According to r2SCAN+rVV10//rev-vdW-DF2, the reaction cyclo[CCHCH(O)CHCH]* + O* → cyclo[CCCH(O)CHCH]* + OH* on Ru(10-11) (remark: the same calculation in rev-vdW-DF2 missed its lab check; the barrier may be too low, as DFT didn't follow the whole path) has an E_act vs. separately adsorbed reactants of 1.75 eV.
According to r2SCAN+rVV10, a Ga atom (in C4H10Ga; bonded to 2 C, and to O of the surface) of reacted GaEt3 (split into C4H10Ga (on O) and C2H5 (on Si)) on SiO₂ (amorphous, dried, strained and exposed Si, free OH: 1.4/nm²) (surface coverage 0.69 nm⁻²) (remark: one small patch, and a learned potential made the glass; the surface is metastable, as it has a lower form; other products may be lower) has a shortest Ga-C bond distance of 1.94 Å, a longest Ga–C bond length of 1.96 Å, a r(Ga_ads–O_surf) of 1.83 Å and a height z (z = 0 at the top heavy atom of the adsorbate-free surface) of 0.2 Å.
According to DFT-PBEsol, randomly distributed O interstitials in RuSi (Pm-3m, cubic) (6.1 defects per 100 lattice sites) has a density ρ of 8.34 g/cc and a volumetric strain with respect to the ideal crystal with an equal number of sites (error bar of at least 0.5 percentage points) of 5.5 %.
According to HSE06 at r2SCAN's lattice, C on O's site next to Ta on Hf's site in monoclinic HfO2 (P21/c) (charge +2, at a 3-fold site of O, C1 symmetry) has a C–O bond length at the defect of 1.430 Å.